DFT results

According to r²SCAN+rVV10, the reaction Zr-O + HCl → Zr-Cl + H-O of one molecule with one Zr-O bond in glassy Zr2Al2O7 (representative site with a 2.32 Å Zr–O bond, target Zr bound to 8 O, leaving O bound to 2 Al and 2 Zr inclined at 95°, 97° and 107° to the bond, pristine site without the molecule) (remark: a learned potential made the glass) has a partial charge of the attacked zirconium from Bader analysis of 2.69 e and a Bader effective charge of the departing O atom of -1.51 e.